Calculated properties

## Al2O4Zn spinel (Fd-3m, #227), at 3 GPa
PET-OMat-S (machine-learned potential) results
isotropic average of the lattice thermal conductivity tensor at room temperature: 25.49 W/(m·K)
average lattice thermal conductivity of the isotopically pure crystal at room temperature: 26.24 W/(m·K)
experiment: Al2O4Zn (Fd-3m) at ambient pressure: thermal conductivity = 27.3 W/(m K) (ceramic, 97.0% dense, xenon flash)